Q: What does PW91 give for the (100) surface of BPS4 (space group I-4) (7.9 Å film) (remark: doubtful: it includes the strain energy of another functional's geometry)?
A: The surface energy γ is 0.48 J/m^2.

Task: estimate the r²SCAN result for the (11-20) surface of Ce2NAs (space group R-3m) (5.6 Å film).
Answer: surface energy γ 1.30 J/m^2

Task: estimate the PET-OMat-S (machine-learned potential) result for YSc2InAlN5(0 1 0) (space group Imm2) (9.2 Å film).
Answer: surface energy γ 0.81 J/m^2

Q: What does r2SCAN+SOC give for LaPtGe(1 1 0) (space group I4_1md) (6.0 Å film) (remark: doubtful: it includes the strain energy of another functional's geometry)?
A: The surface energy γ is 1.12 J/m^2.

Task: estimate the PBEsol result for TiNbRu2(1 1 0) (space group Fm-3m) (4.4 Å film).
Answer: surface energy γ 2.34 J/m^2

Q: What does PBEsol give for the (10-10) surface of wurtzite AlP (space group P63mc) (13.4 Å film)?
A: The surface energy γ is 0.87 J/m^2.

Task: estimate the PET-OMAD-S (machine-learned potential) result for the (001) surface of Mo2C (space group Pbcn) (5.2 Å film).
Answer: surface energy γ 3.17 J/m^2

Task: estimate the rVV10 result for orthorhombic BaCl2(0 1 0) (9.4 Å film) (remark: doubtful: it includes the strain energy of another functional's geometry).
Answer: surface energy γ 0.44 J/m^2

Task: estimate the PET-OMAD-S (machine-learned potential) result for LuRu2Si2(1 0 0) (space group I4/mmm) (8.3 Å film).
Answer: surface energy γ 2.32 J/m^2

Q: What does SevenNet-l3i5 (machine-learned potential) give for MgO(1 1 0) (7.4 Å film)?
A: The surface energy γ is 2.08 J/m^2.
Measurements on MgO (Fm-3m) find a surface energy of 1.2 J/m² (single crystal, solid-vapour).

Q: What does PBEsol give for epsilon-Ag3Sn(1 0 0) (9.5 Å film)?
A: The surface energy γ is 0.75 J/m^2.

Task: estimate the r²SCAN result for the (010) surface of Sn4GeS3Te2 (space group R3m) (8.3 Å film) (remark: doubtful: it includes the strain energy of another functional's geometry).
Answer: surface energy γ 0.07 J/m^2

Q: What does PBEsol give for LaNi2Si(11-20) (space group R-3m) (8.0 Å film)?
A: The surface energy γ is 1.62 J/m^2.

Q: What does PBEsol give for CoFe(1 1 0) (space group Cmme) (9.1 Å film)?
A: The surface energy γ is 2.83 J/m^2.

Q: What does PBEsol give for the (11-20) surface of wurtzite ZnS (space group P63mc) (5.7 Å film)?
A: The surface energy γ is 0.51 J/m^2.

Q: What does PBE give for the (100) surface of MnP-type CrP (space group Pnma) (10.6 Å film) (remark: doubtful: it includes the strain energy of another functional's geometry)?
A: The surface energy γ is 2.54 J/m^2.

Q: What does r²SCAN give for TiN(1 1 0) (8.9 Å film)?
A: The surface energy γ is 2.91 J/m^2.

Q: What does PBEsol give for TiNbGe2(0 1 0) (space group Cmmm) (9.4 Å film)?
A: The surface energy γ is 1.25 J/m^2.

Q: What does LDA give for the (0001) surface of ScInO3 (space group R-3) (14.3 Å film) (remark: doubtful: it includes the strain energy of another functional's geometry)?
A: The surface energy γ is 1.36 J/m^2.

Q: What does optB88-vdW give for the (0 0 1) facet of naquite (FeSi) (4.4 Å film) (remark: doubtful: it includes the strain energy of another functional's geometry)?
A: The surface energy γ is 2.32 J/m^2.

Q: What does PET-MAD-S 1.6 (machine-learned potential) give for InP(1 1 0) (6.3 Å film)?
A: The surface energy γ is 0.78 J/m^2.
Measurements on the (110) surface of InP (F-43m) find a surface energy of 0.86 J/m² ((110) face, fracture surface energy).

Task: estimate the PBEsol result for ZrGa2-type TiAl2(0 1 0) (18.1 Å film).
Answer: surface energy γ 1.74 J/m^2

Task: estimate the r2SCAN+D3(BJ) result for Ta2NbWMo2(0 1 0) (space group Cmm2) (9.2 Å film) (remark: doubtful: it includes the strain energy of another functional's geometry).
Answer: surface energy γ 3.20 J/m^2

Q: What does LDA give for the (010) surface of In2AlAs3 (space group Imm2) (12.6 Å film) (remark: doubtful: it includes the strain energy of another functional's geometry)?
A: The surface energy γ is 0.66 J/m^2.